Simulation summary

compound	space group	theory	direct absorption edge (α = 1 μm⁻¹) [eV]	computed onset energy in excess of the band gap Eg [eV]	direct absorption edge (α = 10 μm⁻¹) [eV]	α_direct at λ = 589 nm [per μm]	ideal solar cell efficiency for a 0.5 μm thick absorber with direct absorption only [%]
Mg2SiO4	P-3m1	r2SCAN shifted to the HSE06 gap	7.12	0.45	7.76	0.00	0.0